Simulation summary

[PBEsol] Y2Ru2O7 (Fd-3m) (remark: doubtful): V/N = 11.6 Å³ per atom